Calculated properties

Al(dmap)Cl adsorbed on Al-terminated Ni2Al3(10-11), dmap: 1-dimethylamino-2-propoxide | rev-vdW-DF2 | longest C-N bond length in the adsorbate 1.49 angstrom | intra-adsorbate Al–Cl bond length 2.20 angstrom